Calculated properties

Co4Ge2Sc in P42/mnm, no. 136
functional: DFT-r2SCAN
nearest neighbours (Co–Ge): 2.37 Å
nearest neighbours (Sc–Ge): 2.82 Å